First-principles data

ωB97M-V//r2SCAN+rVV10 run on XeF₂/a-SiO₂ with 4.1 surface Si-CH₃ groups per nm², coverage 0.69 per nm², intact (remark: not checked against measurements; one small patch, and a learned potential made the glass; at best metastable, as a reacted form is lower in r2SCAN+rVV10) finished: adsorption energy (negative if bound) = -0.53 eV